| formula | space group | case | functional | distance from the Zr atom to its nearest neighbour, O (charge +1) [Å] | displacement of the Zr atom from the lattice site (charge +1) [Å] | distance from the Zr atom to its nearest neighbour, O (charge 0) [Å] | displacement of the Zr atom from the lattice site (charge 0) [Å] | distance from the Zr atom to its nearest neighbour, O (charge -1) [Å] | displacement of the Zr atom from the lattice site (charge -1) [Å] |
|---|---|---|---|---|---|---|---|---|---|
| MgAl2O4 spinel | Fd-3m, No. 227 | Zr_{Al} | HSE | 2.05 | 0.00 | 2.09 | 0.00 | 2.17 | 0.08 |